DFT results

crystal & space group & case & functional & remark & result \\
\hline
substitutional O on one Se site with an adjacent Se vacancy on the opposite side of free-standing monolayer 2H-WSe2 & - & - & rev-vdW-DF2 & a lower bound, as the guest's own compounds aren't counted; not checked against measurements & E^f(q = 0) at the W-rich limit, O chemical potential set by gaseous O2 -0.82 eV; E^f(q = 0) at the Se-rich limit, O chemical potential set by gaseous O2 0.66 eV \\
substrate-free 1L 2H-MoS2 with one Bi adatom & - & - & hybrid DFT (HSE06) & such values missed their lab check & transition level ε(0/+1) measured from the VBM 0.87 eV; transition level ε(0/+1) measured down from the CBM 1.35 eV; ε(+1/0) − E_vac -5.50 eV \\
single F-for-O substitution in amorphous-phase InGaZnO4 & - & at an O site originally bonded to Ga at 1.88 Å, Zn at 2.06 Å, Ga at 2.15 Å, In at 2.18 Å & DFT (r2SCAN) & a learned potential made the glass; not checked against measurements; one site in one model; may include the glass's own relaxation; in a larger cell the conduction band may take its electrons & transition level ε(-1/+1) measured down from the CBM -1.23 eV \\
aqueous cleavage of the Si-N bond of Si(NH2)2F-NHSiH3 (a cluster model of silicon nitride) by H2O2 (keeping its O-O bond) & - & associative attack at 1 molar etchant, with 3 more water molecules included explicitly & ωB97M-V/C-PCM//B3LYP-D4 & this method missed its lab check; in ωB97M-V/SMD it lies below a neighboring minimum, so is no barrier from that side & ΔG(separated reactants → TS3) at 25 °C with 2 H transfers in TS3 55.8 kJ mol⁻¹; ΔG(TS4) vs. separated reactants (H transfer, 25 °C) -0.9 kJ mol⁻¹; Gibbs energy of the sixth transition state relative to the separated reactants (H transfer, 25 °C) -1.1 kJ/mol \\
a 5-atom Co cluster on bare monoclinic HfO2(-111) & - & lowest form found, unreacted with the surface & rev-vdW-DF2 & the same calculation in r2SCAN+rVV10 missed its lab check; the flat form isn't level & formation energy per metal atom (reference: bulk metal) 1.85 eV; energy released per atom on forming the adsorbed cluster from free gas-phase atoms (positive if exothermic) 3.32 eV; ΔE of fission into supported clusters of size 3 and 2 1.92 eV \\
O vacancy near the amorphous HfO2/amorphous In2O3 interface & - & 0.0 Å into the amorphous HfO2 from interface 1, total charge +1, reaction: H in the O vacancy → the vacancy + H on a nearby anion & DFT (r2SCAN) & one path at one site in one model; may include a change elsewhere in the stack; more than one step, with one saddle converged; only H's modes are counted; not checked against measurements & zero-point energy contribution to the forward reaction barrier for hydrogen (¹H) -0.038 eV; zero-point energy correction to the forward activation energy, with deuterium -0.027 eV; ΔZPE of the reverse barrier with hydrogen -0.178 eV; ΔZPE‡_rev (D) -0.126 eV; ZPE correction to the reaction energy (H) 0.140 eV; ZPE(final state) − ZPE(initial state), D isotope 0.099 eV \\
NiSi & Pnma & freestanding 0.67-nm-thick (010)-oriented thin film, slab of 4 atomic layers, ordered H adlayer (3.5 atoms/nm²) on the top surface, 300 K, transport along [001] & PBEsol on rescaled r²SCAN geometries & not checked against measurements & width-normalized ballistic conductance at ΔEF = -0.2 eV 3.14 G₀/nm; width-normalized ballistic conductance at ΔEF = -0.1 eV 2.79 G₀/nm; width-normalized ballistic conductance at ΔEF = +0.1 eV 2.55 G₀/nm; width-normalized ballistic conductance at ΔEF = +0.2 eV 3.62 G₀/nm \\
fragmentation of surface-bound SiH3SiHSiH3 into SiH3SiH and SiH3 adsorbates on ZrSi2(021) (Si as the terminating layer, unit cell edges c < a < b) & - & - & rev-vdW-DF2 & this method missed its lab check; an earlier saddle may be higher & ETS − EIS, with the adsorbed reactant as initial state 0.44 eV \\
SiH2(OH)–OSiH3 + HF2⁻ reaction in water (Si–O cleavage, cluster model of HSQ) & - & associative attack at 1 molar etchant, with 3 more water molecules included explicitly & LC-ωPBE-D3(BJ)/SMD//B3LYP-D4 & this method missed its lab check & G(reactant complex) − G(separated reactants) at 25 °C 23.9 kJ mol⁻¹; Gibbs free energy of the first transition state (Si-F bond formation) relative to the separated reactants at 25 °C 47.0 kJ mol⁻¹; ΔG of the adduct intermediate with respect to the separate reactants at 25 °C 31.2 kJ mol⁻¹; G(product complex) − G(separated reactants) at 25 °C 13.1 kJ mol⁻¹ \\
Ru adatom on pseudomorphic 2 ML Ni/Co(0001) & - & - & RPBE & the added element's arrangement is assumed & minimum adatom–Ni distance in the ground-state adsorption geometry 2.34 Å; adsorption height at the most stable site, measured from the clean surface's topmost atom 1.80 Å; QTAIM (Bader) charge at the minimum-energy site 0.06 e; abs(ms) of the adatom from Hirshfeld partitioning, lowest-energy adsorption site 2.45 μ_B; E(hcp) − E(fcc) -0.047 eV \\
amorphous indium gallium zinc oxide with an atomic ratio of In:Ga:Zn = 4:1:1 & - & O atom (bonded to 2 In, 1 Ga and 1 Zn; to 3 In and 1 Zn without the defect; 1.82 Å from the defect) at an O vacancy (charge +2; the missing O was bonded to 3 In and 1 Ga; nearest metals Ga at 2.1 Å, In at 2.5 Å, In at 2.5 Å, In at 2.6 Å and Zn at 2.8 Å) & LAK on r²SCAN geometries & such values missed their lab check; a learned potential made the glass & ¹⁷O quadrupole coupling C_Q (eQV_zz/h) -1.94 MHz \\
the reaction 2 Ni(iPr-dad)2(g) + SiCl4(g) → Ni2Si(s) + 4 CH3CN(g) + 10 C2H4(g) + 4 HCN(g) + 2 H2(g) + 4 HCl(g) & - & iPr-dad: 1,4-diisopropyl-1,4-diazabutadiene & ωB97M(2) with measured sublimation enthalpies and rev-vdW-DF2's formation energy of the solid & the same calculation in ωB97M-V missed its lab check & reaction enthalpy ΔH at T = 298 K 15.96 eV \\
amorphous indium gallium zinc oxide with an atomic ratio of In:Ga:Zn = 2:1:1 & - & O atom (bonded to 2 In and 1 Ga; 2.72 Å from the defect) at interstitial H (charge -1; as H on metal; nearest metals Ga at 1.6 Å, Zn at 2.4 Å, In at 2.7 Å, In at 3.3 Å and In at 3.3 Å) & DFT (r2SCAN) & not checked against measurements; a learned potential made the glass; usually not the lowest form at this charge; without the cell's charged background, about 0.2 eV higher per unit of positive charge; with the core hole its sign may differ & O 1s BE shift (initial state only) vs. mean O BE of the defect-free film -0.21 eV; initial-state oxygen 1s core-electron binding energy minus that of the same atom without the defect -0.35 eV \\
Mo((CH3)3CN)2(HN(CH3)2)N adsorbed on Mo/N-terminated β-Mo2N(001) & - & - & rev-vdW-DF2 & the program warned about an electronic state & net Bader charge of the adsorbate -1.32 e; adsorption-induced work function shift Δφ for a surface area of 1.62 nm² per adsorbate -1.23 eV; wavenumber of the stiffest harmonic adsorbate mode 3358 1/cm \\
gas-phase ion-pair dissociation e⁻ + AsH2Cl → AsH2⁺ + Cl⁻ + e⁻ & - & - & B2GP-PLYP-D3(BJ)//ωB97X-D3(BJ) & not checked against measurements & 0 K thermochemical threshold energy 8.90 eV \\
P4mm BaTiO3(001) slab between two RuO2-terminated SrRuO3(001) electrodes held at the same potential & - & ferroelectric thickness 13 cation layers, BaO terminal planes, cubic perovskite SrRuO3 contacts strained to match the film, ideally abrupt interfaces, one domain & spin-polarized r²SCAN+rVV10 on geometries relaxed without spin & the same calculation in HSE06 missed its lab check; sensitive to spin & electron Schottky barrier height with polarization pointing away from the interface 0.87 eV; electron Schottky barrier height with polarization pointing toward the interface 0.36 eV; hole SBH at the interface on the tail side of the polarization vector 1.32 eV; hole injection barrier at the electrode to which the polarization points 1.84 eV \\
reaction Ru(tmm)(CO)3* + O* → Ru(CH2C(CH)CH2)(CO)3* + OH* on Ru(10-15) & - & tmm: trimethylenemethane & r²SCAN+rVV10//rev-vdW-DF2 & this method puts whole depositions too far uphill & reaction energy at infinite separation of the adsorbed species -0.26 eV \\
neutral complex [Ni(C3H2O4)(H2O)4] in water & - & octahedral, triplet, ligand bound by 2 carboxyl O; ligand, in any protonation state: malonate & B3LYP-D4/C-PCM with no outer waters & - & largest harmonic wavenumber 3826 1/cm \\
Ti2AlN & P63/mmc & - & DFT (r2SCAN) & - & formation enthalpy -1.30 eV per atom \\
Al(NH3)Cl3(s) & - & molecular crystal, orthorhombic, Pbca, Z = 8 & rev-vdW-DF2 & this method missed its lab check on differences between like compounds; melting and decomposition are ignored; this functional's sublimation energies depend on the pseudopotentials & log₁₀[p_vap(25 °C)/Pa] -4.1; log₁₀[p_vap(125 °C)/Pa] 0.5; log₁₀[p_vap(175 °C)/Pa] 2.1; log₁₀[p_vap(225 °C)/Pa] 3.3; equilibrium sublimation temperature at p = 1 Torr 450 K \\
adsorbed NH2 on the (211) surface of rhodium & - & simulation cell of 1.07 nm² in the surface plane & rev-vdW-DF2 & the surface itself rearranges; lies above a mixture of thinner and denser layers in rev-vdW-DF2 & work function at a coverage of 13.1 per nm² 2.42 eV; q_Bader per adsorbate (average, 13.1 nm⁻²) -0.32 e \\
amorphous SiO2 with 4.1 F per nm² & - & etch step (*O)2SiF2 + H2O(g) → (*O)SiF2(OH) + *OH (H2O breaking the Si-O back bond), at the Si that starts bonded to F at 1.56, F at 1.58, O at 1.60 and O at 1.61 Å, whose 1.61 Å bond breaks, 1.45 nm² cell & HSE06-D3(BJ)//r²SCAN+rVV10 & not checked against measurements; one patch of a glass that a learned potential made; one site of one small amorphous model; the surface is metastable, as it has a lower form & energy of adsorption before reaction (negative = favourable) -0.30 eV; product energy minus the sum of the isolated reactant energies -0.05 eV; product energy relative to the separated reactants at the best site found -0.27 eV \\
amorphous oxide of Ga and Zn in the atomic ratio 1:2 & - & O atom (bonded to 1 Ga and 3 Zn; 3.95 Å from the defect) at interstitial H (charge -1; as H on metal; nearest metals Zn at 1.6 Å, Zn at 1.8 Å, Ga at 2.8 Å, Ga at 2.9 Å and Ga at 3.1 Å) & HSE06 on r²SCAN geometries & such values missed their lab check; a learned potential made the glass; usually not the lowest form at this charge & ¹⁷O quadrupole coupling C_Q (eQV_zz/h) -3.00 MHz \\
Ga-P bond oxidation in an aqueous medium with Cl2 as the oxidizing agent (GaP represented by a Ga(OH)2(H2O)-PH2 cluster) & - & multistep oxidation in 1 M etchant with 3 extra explicit solvent waters & r²SCAN-D4/SMD//B3LYP-D4 & this method missed its lab check; the change with temperature is unreliable; rough, as its top isn't a saddle; the metal has fewer neighbors than in many solids, so may react far more easily than its film; the metal may hold too few waters; ωB97M-V's barriers on metals are below measured ones & log10 of the Eyring rate constant per bond (s⁻¹) at 80 °C and 1 M etchant 9.6 \\
the gas-phase dissociative electron attachment e⁻ + SiF(NHMe) → Si(NHMe) + F⁻ & - & - & B2GP-PLYP-D3(BJ)//ωB97X-D3(BJ) & not checked against measurements & 0 K thermochemical threshold energy 2.91 eV \\
amorphous Si3N4, surface groups: 4.3 NH2/nm² + 4.3 NH/nm² & - & reaction Ru(tmm)(CO)3 → Ru(tmm)(CO)2* + CO (Ru(tmm)(CO)3 = tricarbonyl(trimethylenemethane)ruthenium), 10 Pa gas pressure, 1.16 nm² cell & transition-state theory on r²SCAN+rVV10 & this method missed its lab check on sticking probabilities; its edge-sharing tetrahedra may be unusually reactive; one patch of a glass that a learned potential made; the slab has a lower form & log10 of the site-normalized net reaction rate in s⁻¹ at 150 °C, with competing channels neglected -11.9; log10 of the site-normalized net reaction rate in s⁻¹ at 250 °C, with competing channels neglected -9.6; log10 of the site-normalized net reaction rate in s⁻¹ at 350 °C, with competing channels neglected -8.1; log10 of the site-normalized net reaction rate in s⁻¹ at 450 °C, with competing channels neglected -7.0 \\
W(100) with one top-layer W atom replaced by Cu & - & - & rev-vdW-DF2 & this method missed its lab check on pure metals; a whole plane shifted sideways, so it may depend on the slab's size & E_sub (Cu replacing W, solid Cu and W as references) -0.55 eV; energy of the impurity at this site relative to the same kind of site 4.6 Å deep (negative means more stable here) -2.20 eV \\
gas-phase ion-pair formation e⁻ + SnMe(SiH3) → SnMe⁺ + SiH3⁻ + e⁻ & - & - & PBE0-D3(BJ)//ωB97X-D3(BJ) & not checked against measurements & 0 K thermochemical threshold energy 7.63 eV \\
SiBCN glass (H atomic fraction 8%, model stoichiometry Si28B24N54C8H10) & - & one NH3 molecule, at one cell's bottleneck, in a ring of 6 Si, 3 B, 2 C and 7 N atoms, centred 1.44 Å from the nearest atom of the undisturbed glass, closest contact N to H 1.99 Å & rev-vdW-DF2 on r²SCAN+rVV10 geometries & not checked against measurements; the glass is a bond-switching model; for the intact gas, which may also react with the glass & activation energy for permeation, from the gas phase to the top of the easiest path through the glass 0.71 eV \\
gas-phase DEA channel Mo(O2CH) + e⁻ → Mo⁻ + O2CH & - & - & CCSD(T)//ωB97X-D3(BJ) & not checked against measurements & 0 K thermochemical threshold energy 3.10 eV \\
free pair of neutral molybdenum and mercury atoms & - & different orbitals for different spins, lowest state found & scalar-relativistic r²SCAN & spin-contaminated, so the true ground state's may differ & net unpaired electron count at an internuclear distance of 1.6 Å 4 \\
beta-SiC & - & Sc_C & DFT (r2SCAN) & - & closest scandium–silicon distance, charge state +4 2.37 Å; displacement of Sc from the lattice site in charge state +4 1.08 Å; closest scandium–silicon distance, charge state +3 2.35 Å; displacement of Sc from the lattice site in charge state +3 1.08 Å; closest scandium–carbon distance, charge state +2 2.19 Å; displacement of Sc from the lattice site in charge state +2 1.21 Å \\